Simulation summary

According to r2SCAN-L, v_V^0 (site 1 of 2) in rhombohedral MgV2HfO6 in R3, no. 146 (pure-element reservoirs, 40-atom supercell) (remark: doubtful: it includes the strain energy of another functional's geometry) has a defect formation energy of 2.3 eV.

According to r2SCAN, Pd_Ti^0 in cubic TiPdNi4 in F-43m, no. 216 (pure-element reservoirs, 24-atom supercell) has a defect formation energy of 2.5 eV.

According to r2SCAN+rVV10, V_O^0 (4-fold site) in monoclinic SrAuO2 in C2/m, no. 12 (pure-element reservoirs, 24-atom supercell) (remark: doubtful: it includes the strain energy of another functional's geometry) has a defect formation energy of 2.2 eV.

According to vdW-DF-cx, a neutral vanadium-on-Al antisite defect in tetragonal V2Al in I4/mmm, no. 139 (Al-rich environment, 27 atoms per supercell) (remark: doubtful: it includes the strain energy of another functional's geometry) has a defect formation energy of 0.9 eV.

At the PBEsol level, V_Ga^0 (5-fold site) in tetragonal CaPtPdGa2 in P4/nmm, no. 129 (pure-element reservoirs, 30-atom supercell) shows a defect formation energy of 2.0 eV.

According to MS1, a neutral In vacancy (site 4 of 4) in In4GaAs5 in Cm (30-atom cell, from the pure elements) (remark: doubtful: it includes the strain energy of another functional's geometry) has a defect formation energy of 3.4 eV.

At the HSE06 level, Te_As^0 in cubic CrAsTe in P213, no. 198 (pure-element reservoirs, 24-atom supercell) (remark: doubtful: it includes the strain energy of another functional's geometry) shows a defect formation energy of 0.4 eV.

According to PBEsol, a neutral Zr vacancy in Zr2Zn3 in P4/mbm (30-atom cell, Zr-rich) has a defect formation energy of 3.4 eV.